* Se₂S [C2], biaxial ε_∥ = +0.5%, (010) plane: r²SCAN+D3(BJ) (remark: doubtful: it relaxed to a cell whose proportions differ from the given one's by over 8%) lowest zone-centre optic mode frequency (negative when imaginary) 109.4 cm⁻¹
* AlCl₂I [C2/m]: HSE06+D3 (remark: doubtful: it relaxed to a cell whose proportions differ from the given one's by over 8%) lowest zone-centre optic mode frequency (negative when imaginary) 25.52 cm⁻¹